First-principles data

| Crystal | Case | Functional | Remark | Result |
|---|---|---|---|---|
| diamond cubic silicon | C_Si–Zn_Si complex, charge 0, spin 1, about C3v symmetry, nucleus: C with 3 Si at 1.95 Å and 1 Zn at 2.08 Å, part of the defect, 4.04 Å from the atom with the most spin | r²SCAN on HSE06 geometries | in a test radical the isotropic part was over 25% off the all-electron value | carbon-13 contact hyperfine coupling -0.89 MHz; dipolar part of the ¹³C hyperfine interaction, (A∥ − A_iso)/2 -0.79 MHz |
| gas-phase dissociative electron attachment e⁻ + Zr(MeCp)2Me(OMe) → Zr(MeCp)2(OMe)⁻ + CH3 | - | PBE0-D3(BJ)//ωB97X-D3(BJ) | not checked against measurements | thermochemical onset at 0 K 2.35 eV |
| amorphous In-Zn mixed oxide with a molar In-to-Zn ratio of 1:2 | In atom (neighbours O at 2.08, 2.12, 2.16, 2.17 and 2.22 Å; nearest metal In at 3.13 Å; 6.92 Å from the defect) at an O vacancy (charge +1; the missing O was bonded to 2 In and 2 Zn; nearest metals Zn at 2.1 Å, Zn at 2.2 Å, In at 2.3 Å, In at 2.6 Å and Zn at 3.3 Å) | HSE06 on r²SCAN geometries | a learned potential made the glass; it may ionize in a larger cell; this form is never the stable one in HSE06 | s contribution to the local spin moment in the PAW sphere 0.006 electrons; atomic p spin population (PAW sphere) 0.003 electrons; spin-up minus spin-down d occupation in the atom's PAW sphere 0.001 electrons |
| amorphous InGaZnO4 of low density (5.24 g/cm³) | O atom (neighbours Ga at 1.89 Å (which has 4 O), In at 2.25 Å (5 O), In at 2.29 Å (5 O), In at 2.36 Å (5 O); 2.66 Å from the defect) at an O vacancy (charge +2; the missing O was bonded to 1 In, 1 Ga and 1 Zn; nearest metals In at 2.2 Å, Zn at 2.7 Å, Ga at 2.8 Å, Zn at 3.0 Å and Zn at 3.2 Å) | r²SCAN | such values missed their lab check; a learned potential made the glass | oxygen-17 quadrupolar coupling C_Q -4.40 MHz; asymmetry parameter η of the electric field gradient tensor 0.77 |
| anatase-type TiO2 with Zr occupying 1 of the Ti sites in 8 formula units | (001) film at +2% biaxial strain, space group P2 | r²SCAN+rVV10 | not checked against measurements | fractional contribution of oxygen to the valence band edge 0.97; fraction of Ti character at the bottom of the conduction band 0.95; fraction of O character at the bottom of the conduction band 0.05 |
| HfF3⁻ formation by electron attachment to gas-phase HfHF3 with loss of a neutral hydrogen atom | - | CCSD(T)//ωB97X-D3(BJ) | not checked against measurements | thermochemical onset at 0 K 2.08 eV |
| (111) surface of copper with one adatom | reaction CuCl(NH3)* → CuCl(NH3)(g) at the added Cu atom (originally bonded to 3 Cu), 1.37 nm² cell | r²SCAN+rVV10 | not checked against measurements; a state may be metastable | etch product desorption energy 2.00 eV |
| reaction Ti(CH3)* → Ti* + CH3* on Si-terminated TiSi(210) (axes b < c < a) | - | optB88-vdW//rev-vdW-DF2 | this method puts whole depositions too far uphill | reaction energy with each species adsorbed separately 0.74 eV |